## TaMoRu2Si2 (space group Pmm2, No. 25), 2:2 superlattice
r²SCAN results
volume: 14 Å³/atom

## InBiV2O8 (space group I-4, No. 82), 1:1 superlattice
LDA+U results
volume: 11 Å³/atom

## Zr8NiPtGa2 (space group P422, No. 89)
r²SCAN results
volume: 20 Å³/atom

## Y2C3N6 (space group C2/m, No. 12)
r²SCAN results
volume: 13 Å³/atom